Simulation summary

| formula | space group | case | method | remark | result |
|---|---|---|---|---|---|
| HfAg3 | Pm-3m | - | r2SCAN+rVV10 | - | density of states within about 0.2 eV of the Fermi energy 1.038 states/eV per atom; average Fermi velocity 3.643 10⁵ m/s; polycrystalline shear modulus in the Voigt-Reuss-Hill approximation 27.34 GPa; Hill Young's modulus EH 76.32 GPa; elastic constant C11 138.5 GPa; elastic constant C12 113.5 GPa |
| VCrMo2N4 | P-3m1 | -3.6% (0001) biaxial strain, out-of-plane dimension fixed | PBE | doubtful | density of states within about 0.2 eV of the Fermi energy 0.545 states/eV per atom; strain energy Es 63.81 meV/atom; average in-plane stress (tensile positive) -33.09 GPa |